| Crystal | System | Method | Remark | EB(Ga 2p) − ⟨EB(Ga 2p, defect-free film)⟩ [eV] |
|---|---|---|---|---|
| a-GaZnO (Ga:Zn = 1:2) | Ga atom (with a share of the trapped electrons; neighbours O at 1.90, 1.90, 2.08 and 2.12 Å; nearest metal Zn at 2.85 Å; 1.8 Å from the defect) at an O vacancy (charge 0; the missing O was bonded to 1 Ga and 3 Zn; nearest metals Zn at 1.6 Å, Zn at 1.7 Å, Ga at 1.8 Å, Zn at 2.3 Å and Zn at 3.5 Å) | r2SCAN ΔSCF | not checked against measurements; a learned potential made the glass | 0.02 |
| a-InGaO (In:Ga = 1:5) | Ga atom (with a share of the trapped electrons; neighbours O at 1.90, 2.07 and 2.23 Å; nearest metal Ga at 2.99 Å; 1.5 Å from the defect) at an O vacancy (charge 0; the missing O was bonded to 3 Ga; nearest metals Ga at 1.5 Å, Ga at 2.0 Å, Ga at 2.1 Å, In at 3.5 Å and Ga at 3.7 Å) | LAK ΔSCF on r2SCAN geometries | not checked against measurements; a learned potential made the glass | -0.66 |